Simulation summary

Formula  Symmetry  measured  Theory  Theoretical band gap [eV]
cadmium indium selenide  Ama2, no. 40  CdIn2Se4 (α, P-42m): band gap 1.51 eV (indirect, absorption edge)  PBE0@PBE  1.97